Calculated properties

HSE06 hybrid DFT gives N on O's site next to Nb on Hf's site in monoclinic HfO2 (P21/c) (charge -1, spin 1/2, on the O site with 4 Hf at a mean 2.20 Å, about C1 symmetry, nucleus: O with 2 Hf at 2.03 to 2.12 Å and 1 Nb at 2.10 Å, 2.1 Å from the atom with the most spin) (remark: the sign means little, as η is near 1) a ¹⁷O nuclear quadrupole coupling e²Qq/h of 1.37 MHz and an asymmetry parameter η of 0.93.
r²SCAN on HSE06 geometries predicts that C incorporated on the Al sublattice adjacent to Ca incorporated on the Al sublattice in α-Al2O3 (charge -1, spin 1/2, about C1 symmetry, nucleus: O with 1 C at 1.43 Å and 3 Al at 1.91 to 2.11 Å, 1.43 Å from the atom with the most spin) has a ¹⁷O nuclear quadrupole coupling e²Qq/h of -7.49 MHz and a local spin population from Voronoi analysis of 0.051 electrons.